Crystal & Space group & Case & Functional & Result \\
\hline
Bi$_{4}$S$_{2}$Se & #166 & - & r2SCAN+D4 & bulk modulus B 35 GPa \\
BaGa$_{2}$Mg$_{6}$ & #123 & - & r2SCAN & ΔE$_{f}$ -0.22 eV atom⁻¹ \\
O$_{8}$SeTe$_{3}$ & #2 & point defect $\mathrm{Fe_{Se}}$ & r2SCAN+rVV10, against HSE06's band edges & donor transition level below the conduction band minimum 2.77 eV; acceptor energy level E$_{A}$ measured from the top of the valence band 1.22 eV; ionisation energy of the defect's deepest level with respect to the closer band edge 1.22 eV \\
Hg$_{2}$S$_{3}$Zn & #36 & - & HSE06 & calculated E$_{g}$^dir 1.29 eV; calculated E$_{g}$ (with SOC) 1.29 eV \\
Cu$_{4}$MgY & #216 & - & r2SCAN & rigidity modulus 49 GPa; Young modulus 127 GPa \\
potassium cuprate(III) & #63 & - & HSE06 & calculated E$_{g}$^dir 3.40 eV; theoretical density 3.18 g/cm³; ΔE vs. competing phases -49 meV atom⁻¹ \\
CsGaS$_{2}$-mC16 & - & - & HSE06 & calculated band gap 4.42 eV \\
Ag$_{5}$MgSr & #119 & (110) surface & r2SCAN & COOH adsorption energy (r2SCAN) -1.40 eV; HCOO adsorption energy (r2SCAN) -2.84 eV; COOH adsorption energy minus HCOO adsorption energy with the r2SCAN meta-GGA functional 1.440 eV \\
Ga$_{3}$N$_{5}$Sr$_{3}$ & #2 & - & r2SCAN+rVV10 & mean atomic volume 15.2 Å3/atom \\
post-perovskite CaO$_{3}$Pt & - & (130) surface & band alignment in G0W0 (on r2SCAN's bands) & E$_{vac}$ − E$_{VBM}$ at the G0W0 level 5.34 eV; E$_{vac}$ − E$_{CBM}$ (G0W0, most stable face) 2.28 eV \\
rock-salt scandium bismuthide & - & - & r2SCAN & theoretical density 7.77 g/cm³; cohesive energy of the solid 3.99 eV atom⁻¹; DOS at E$_{F}$ 0.153 per eV per atom \\
OZr$_{3}$ & #155 & (11$\bar{2}$3) surface & LDA & surface formation energy 2.07 J m-2 \\